First-principles data

gas-phase proton-transfer reaction InHCl<sub>2</sub> + H<sub>2</sub> → InH<sub>2</sub>Cl + HCl by ωB97M-V//ωB97X-D3(BJ) (remark: this method missed its lab check on activation energies) => activation enthalpy at 298 K (from separated reactants, singlet path) 126.4 kJ/mol
metathesis reaction MoF<sub>5</sub> + BCl<sub>3</sub> → MoClF<sub>4</sub> + BCl<sub>2</sub>F in the gas phase by PW6B95-D3(BJ)//ωB97X-D3(BJ) (remark: not checked against measurements) => activation enthalpy at 298 K (from separated reactants, doublet path) -15.2 kJ/mol
the gas-phase protolysis WBr5 + PH3 → W(PH2)Br4 + HBr by PBE0-D3(BJ)//ωB97X-D3(BJ) (remark: the same calculation in ωB97M-V missed its lab check on activation energies; strong spin-orbit coupling is left out) => activation enthalpy at 298 K (from separated reactants, doublet path) 46.6 kJ/mol
gas-phase proton-transfer reaction ZrCl<sub>4</sub> + PH<sub>3</sub> → Zr(PH<sub>2</sub>)Cl<sub>3</sub> + HCl by ωB97M-V//ωB97X-D3(BJ) (remark: this method missed its lab check on activation energies) => activation enthalpy at 298 K (from separated reactants, singlet path) 148.8 kJ/mol